| formula | case | theory | remark | In segregation energy from the middle of the slab, negative values favourable [eV per In] |
|---|---|---|---|---|
| slab model of the monoclinic ZrO$_2$ ($\bar{1}$11) surface (P21/c, free-standing, 6 cation layers) | bare, doped with 2 In for Zr and 1 O vacancy per 44 Å² cell, dopants in the second cation layer | r2SCAN on r2SCAN+rVV10 geometries | the same calculation in r2SCAN+rVV10 missed its lab check; includes a move of the O vacancy to the surface | -0.275 |